## C1 Nb2 (P-3m1, no. 164), dilute As dopant
DFT (r2SCAN) results
E<sub>sol</sub>(As_C): 1.33 eV
E<sub>sol</sub>(As_C) at the solubility limit: 3.25 eV
As_C defect relaxation volume ΔV<sub>rel</sub>: 12.3 Å³

## hexagonal WC (P-6m2, no. 187), dilute As dopant
DFT (r2SCAN) results
E<sub>sol</sub>(As_C): 2.99 eV
E<sub>sol</sub>(As_C) at the solubility limit: 3.15 eV
As_C defect relaxation volume ΔV<sub>rel</sub>: 11.6 Å³

## C3 Ta1 Zr2 (I4/mmm, no. 139), dilute As dopant
DFT (r2SCAN) results
E<sub>sol</sub>(As_C): 0.90 eV
E<sub>sol</sub>(As_C) at the solubility limit: 2.52 eV
As_C defect relaxation volume ΔV<sub>rel</sub>: 13.5 Å³

## Ti3MoC3 (Cmcm), dilute As solute
DFT (r2SCAN) results
E<sub>sol</sub>(As_C): 1.72 eV
E<sub>sol</sub>(As_C) at the solubility limit: 2.85 eV
As_C defect relaxation volume ΔV<sub>rel</sub>: 12.0 Å³